Calculated properties

According to r2SCAN+D3(BJ), a sheet of AgAuCl4 (C2/c) (1 layer) has an ionization potential of 7.0 eV.
According to r2SCAN+rVV10, the neutral v_Ge defect (site 1 of 2) in Ge3SiC4 (P-6m2, no. 187) (simulation box of 32 atoms) has a calculated gap between filled and empty levels of 0.071 eV.
According to WC, Ba7LaBi2Se4 (P1, no. 1) (distant dopant pair) has a density of states within about 0.4 eV of the Fermi level of 0.701 states/eV per atom.
According to DFT-LDA, a (010)-oriented surface of AlBN2 (Pc, no. 7) (11.3 Å thick film) has an electron affinity of 2.4 eV.
At the r2SCAN+rVV10 level, the neutral v_Se defect (site 4 of 8) in Hf2ZrTiSe8 (P3m1, no. 156) (36-atom cell, chemical potentials of the pure elements) (remark: doubtful: it includes the strain energy of another functional's geometry) shows a formation energy of 4.1 eV.
At the r2SCAN meta-GGA level, W substituting for V in LaVO4 (P21/c) (1 in 4) shows a net spin moment of the cell of 1 μB and a largest spin moment on one atom of 0.702 μB.
At the r2SCAN meta-GGA level, In substituting for Zn in ZnCdTe2 (R3m) (1 in 7) (remark: doubtful) shows a net spin moment of the cell of 0.500 μB and a largest spin moment on one atom of 0.111 μB.
At the DFT (PBEsol) level, BaSr2AlO (P4/mmm, no. 123) (remark: doubtful: the cell and its end members may not have kept one structure) shows an energy of mixing from Ba3AlO and Sr3AlO in the Pm-3m structure of 8.482 meV/atom.